Computed values

formula & symmetry & case & theory & remark & result \\
\hline
BiSb$_{3}$Te$_{6}$ & - & 2D sheet & PBEsol & - & hole eff. mass (directional harmonic avg.) 0.624 m_0 \\
cubic TaNa$_{3}$S$_{4}$ & I$\bar{4}$3m & - & revTPSS & - & hole eff. mass (directional harmonic avg.) 0.849 m_0 \\
monoclinic ordered In$_{0.5}$Ga$_{1.5}$O$_{3}$ & Cm & uniaxial strain ∥ [100]: -3% & PBE & doubtful & hole eff. mass (directional harmonic avg.) 3.073 m_0 \\
monoclinic Cd$_{6}$SeTe$_{5}$ & Cm & - & PBE+D3 & - & hole eff. mass (directional harmonic avg.) 0.149 m_0 \\
trigonal MoSeS & P$\bar{3}$m1 & (0001)-plane biaxial strain: +0.8% & r2SCAN+D3(BJ) & - & hole eff. mass (directional harmonic avg.) 0.772 m_0; E$_{strain}$ 1.779 meV/atom; average in-plane stress (tensile positive) 2.006 GPa \\
monoclinic Co$_{3}$Li$_{4}$OF$_{8}$ & Cm & ε$_{biax}$ = +2% in the (100) plane, all other strains zero & PBEsol & doubtful: the gap is so narrow that the bands may be inverted & hole eff. mass (directional harmonic avg.) 2.077 m_0 \\
monoclinic CuP$_{2}$ & P2$_{1}$/c & uniaxial strain ∥ [010]: +2.4% & LDA & doubtful & hole eff. mass (directional harmonic avg.) 0.415 m_0 \\
tetragonal Ti$_{2}$PbSrO$_{6}$ & I4mm & in the BaSrTi$_{2}$O$_{6}$ lattice & rev-vdW-DF2 & doubtful & hole eff. mass (directional harmonic avg.) 1.435 m_0 \\
monoclinic ordered Mg$_{0.25}$Cd$_{0.25}$Zn$_{0.5}$O & Cm & (001)-plane biaxial strain: -2% & PBE & - & hole eff. mass (directional harmonic avg.) 0.560 m_0; E$_{strain}$ 5.463 meV/atom; average in-plane stress (tensile positive) -2.979 GPa \\
trigonal Ge$_{2}$SbScTe$_{5}$ & P3m1 & - & rev-vdW-DF2 & - & hole eff. mass (directional harmonic avg.) 0.123 m_0 \\
Cu2InGaO4 & Pmma & +3% uniaxial strain along [001] & PBE & doubtful: the gap is so narrow that the bands may be inverted & hole eff. mass (directional harmonic avg.) 1.462 m_0 \\
ZrSSe & - & 2D sheet, +2% in-plane biaxial strain & rSCAN & - & hole eff. mass (directional harmonic avg.) 0.244 m_0; E$_{strain}$ 8.615 meV/atom; avg. in-plane σ$_{2D}$ (tension > 0) 1.671 N/m \\